According to ωB97M-V/C-PCM//B3LYP-D4, the oxidation of the Si-Si bond in the silicon cluster model Si(SiH₃)₂(OH)-SiH₃ by aqueous H₂O₂/HF (3 further explicit waters, etchant at 1 mol/L, its parts already together, an alternative to the lowest path found, multistep oxidation) (remark: this method missed its lab check) has an activation free energy at 25 °C (largest rise from the reactants or any earlier minimum) of 115.1 kJ mol⁻¹.
At the LC-ωPBE-D3(BJ)/SMD//B3LYP-D4 level, the reaction of HCl with In(OH)₂(H₂O)–AsH₂ (model compound for InAs) that cleaves the In–As linkage in aqueous solution (3 further explicit waters, etchant at 1 mol/L, its parts already together, a path on which the metal first binds the new group) (remark: this method missed its lab check; the metal has fewer neighbors than in many solids, so may react far more easily than its film; the metal may hold too few waters; ωB97M-V's barriers on metals are below measured ones) shows an activation free energy at 25 °C (largest rise from the reactants or any earlier minimum) of 86.3 kJ mol⁻¹ and a log10 of the per-bond transition state theory rate in s⁻¹ at 25 °C with 1 M preformed etchant complex of -2.3.
According to DLPNO-CCSD(T)/CBS//B3LYP-D4 plus ωB97M-V/SMD solvation, wet-chemical Ge-H bond oxidation by aqueous H₂O₂ in a GeH(SiH₃)F-H cluster representing SiGe (3 further explicit waters, etchant at 1 mol/L, a second alternative to the lowest path found, multistep oxidation) (remark: this method missed its lab check; rough, as a constrained structure stands in for a saddle; a closed shell was kept, though an open one is lower; ωB97M-V's barriers for Ge and SiGe are far above those from measured etch rates) has an activation free energy at 25 °C (largest rise from the reactants or any earlier minimum) of 141.3 kJ mol⁻¹.
At the ωB97M-V/C-PCM//B3LYP-D4 level, Ge–H bond scission by HF₂⁻(aq) in the Ge(GeH₃)₂F-H cluster model of germanium (3 further explicit waters, etchant at 1 mol/L, an alternative to the lowest path found, direct path with no adduct) (remark: this method missed its lab check; ωB97M-V's barriers for Ge and SiGe are far above those from measured etch rates) shows an activation free energy at 25 °C (largest rise from the reactants or any earlier minimum) of 128.8 kJ mol⁻¹.